DFT results

At the SevenNet-l3i5 (machine-learned potential) level, the (101) facet of ferrous oxide (FeO) (P42/mmc) (7.3 Å film) (remark: not the ground state) shows a surface formation energy of 0.80 J m⁻². At the DFT-PBEsol level, Ga2Al3PSb4(11-20) (R3m) (8.5 Å film) shows a surface formation energy of 0.56 J m⁻². At the MACE-MPA-0 (machine-learned potential) level, CoNiSi4(101) (P4/mmm) (12.4 Å film) shows a surface formation energy of 1.34 J m⁻². According to DFT-PBEsol, ordered AlP0.5As0.5(010) (Cm) (11.9 Å film) (remark: doubtful: it includes the strain energy of another functional's geometry) has a surface formation energy of 0.89 J m⁻².